Computed values

Q: What does DFT-PBEsol give for Alᵢ migration in zircon-type HfSiO₄ (path: the lowest for long-range travel, charge +1) (remark: a rival form or path lies close; not checked against measurements)?
A: The migration volume ΔVm = ∂Em/∂P is -1.2 Å^3, the slope of migration energy vs. tensile biaxial strain in the (001) plane is -8 meV/%, the smallest signed change in migration barrier per unit tensile strain over all orientations, uniaxial stress along [100] is -10 meV/% and the largest (most positive) strain coefficient of the migration energy among orientations, under uniaxial tension along [100] is 2 meV/%.